Simulation summary

When L12 titanium trialuminide(111) surface (6.8-Å-thick slab) is calculated with LDA (VWN), the electronic density of states near the Fermi level (within about 0.2 eV) is 0.589 states/eV per atom.
When tetragonal Fe₂PtPdSiGe in P4mm is calculated with PBEsol, the atomic volume is 13.2 A^3/atom.
We ran r²SCAN+D3(BJ) on a sheet of Pt2Se3Te in Pm (3 layers) and found that its electronic density of states near the Fermi level (within about 0.2 eV) is 0.177 states/eV per atom.
We ran HSE06 on a (11-20) slab of rhombohedral indium nickel oxide (InNiO₃) in R3c (10.4-Å-thick slab) and found that its magnetization M is 0.20 Bohr magnetons per atom.
When triclinic intermetallic Fe₆PdPt₃Ni₄ in P1 is calculated with HSE06, the computed VBM–CBM gap is 0.00 eV.
We ran PBEsol on monoclinic K₂RuO₂F₄ in C2/m (remark: doubtful) and found that its computed widest gap in the density of states around EF is 1.508 eV.
We ran vdW-DF-cx on hexagonal intermetallic TaRu₃ in P6₃/mmc and found that its electronic density of states near the Fermi level (within about 0.2 eV) is 1.218 states/eV per atom.
When the neutral Al_W defect in cubic intermetallic Ti₂WAl in Fm-3m (32 atoms per supercell) is calculated with HSE06, the electronic density of states near the Fermi level (within about 0.4 eV) is 0.407 states/eV per atom.
We ran LMBJ on AlGeP in P3m1 and found that its computed widest gap in the density of states around EF is 1.287 eV and its computed energy of the lowest unoccupied state relative to the highest occupied state is 1.287 eV.
We ran HSE06 on tetragonal intermetallic Pt₂PdCu₃(110) surface in P4/mmm (5.8-Å-thick slab) and found that its computed VBM–CBM gap is 0.00 eV.
We ran PBEsol on hexagonal intermetallic CrRh₂(10-10) surface in P6₃/mmc (4.6-Å-thick slab) (remark: doubtful) and found that its WF is 4.80 eV.
We ran vdW-DF-cx on tetragonal LaPdGeP(100) surface in P4/nmm (10.4-Å-thick slab) and found that its WF is 3.53 eV.
When orthorhombic Cs₂Na₄CuAgO₄ in Cmmm is calculated with MS1, the strong-absorption onset (α = 10 μm⁻¹) is 3.459 eV, the 589 nm reflectivity is 12.81 %, the optical constant n at 589 nm is 2.115, the absorption index k at 589 nm is 0.000, the optical constant n at 193 nm is 1.260 and the absorption index k at 193 nm is 1.301.
We ran r²SCAN+D3(BJ) on a nanosheet of monoclinic N₂SI₂ in P2₁/c (2 monolayers) and found that its E_vac − E_CBM is 3.85 eV.
When rock-salt zirconium nitride is calculated with r²SCAN+SOC, the E_f is -1.94 eV per atom. In experiments on it, the formation enthalpy is -365.3 kJ/mol (298.15 K).
When the neutral Zr_Ru defect in tetragonal intermetallic ZrRuAu₂ in P4/mmm (supercell size: 32 atoms, reference: pure elements) is calculated with WC (remark: doubtful: it includes the strain energy of another functional's geometry), the ΔEf is 0.53 eV.